We ran rev-vdW-DF2 on HCO adsorbed on (110)-oriented molybdenum after prior adsorption of 2.3 C₅H₅ groups per nm² (1.75 nm² surface supercell) (remark: this method missed its lab check on clean surfaces; the clean surface's cell may differ in width) and found that its E_ads − E_ads(clean surface), positive if weaker is 0.10 eV.

When atomic H on Cp-precovered Ru(0001) (1.9 Cp/nm²) (1.59 nm² surface supercell) is calculated with r2SCAN+rVV10//rev-vdW-DF2 (remark: the same calculation in rev-vdW-DF2 missed its lab check on clean surfaces; the clean surface's cell may differ in width), the E_ads − E_ads(clean surface), positive if weaker is 0.04 eV.

When atomic H adsorbed on Rh(111) precovered with 1.9 (EtCp) per nm² (1.57 nm² cell) is calculated with optB88-vdW//rev-vdW-DF2 (remark: the same calculation in rev-vdW-DF2 missed its lab check on clean surfaces; the clean surface's cell may differ in width), the E_ads − E_ads(clean surface), positive if weaker is 0.03 eV.

When atomic O adsorbed on Ir(111) precovered with 1.2 (MeCp) per nm² (1.61 nm² cell) is calculated with optB88-vdW//rev-vdW-DF2 (remark: the same calculation in rev-vdW-DF2 missed its lab check on clean surfaces; the clean surface's cell may differ in width), the E_ads − E_ads(clean surface), positive if weaker is -0.01 eV.